First-principles data

Formula & Symmetry & System & Functional & Remark & Result \\
\hline
NiSi$_2$ & - & (111) thin film, ~12 Å thick, outermost Si replaced by V & PBE & - & DOS within ~0.2 eV of E$_F$ 0.590 states/eV per atom; electron spin polarization in an energy window around E$_F$ 75.79 %; largest single-site spin moment (m$_{max}$) 1.200 μB \\
Cu(1 1 1) surface & - & film 12.6 angstroms in thickness & revPBE & - & DOS within ~0.2 eV of E$_F$ 0.323 states/eV per atom \\
NaCl-type LaTe(0 0 1) surface & - & film 9.7 angstroms in thickness & LDA & - & DOS within ~0.2 eV of E$_F$ 0.644 states/eV per atom \\
PbCdTe$_2$ & #166 & - & PBEsol & - & DOS within ~0.2 eV of E$_F$ 0.137 states/eV per atom \\
rock-salt ZrC & Fm-3m & (110) surface, 8.3 Å film & r2SCAN & - & DOS within ~0.2 eV of E$_F$ 0.400 states/eV per atom \\
AgIn & C2/m & (100) surface, 12.0 Å film & PBE & doubtful & DOS within ~0.2 eV of E$_F$ 0.348 states/eV per atom \\
CuTe & Fm-3m & (110) surface, 9.5 Å film & PBE & - & DOS within ~0.2 eV of E$_F$ 0.469 states/eV per atom \\
MoC & #194 & - & PBE & - & DOS within ~0.2 eV of E$_F$ 0.387 states/eV per atom \\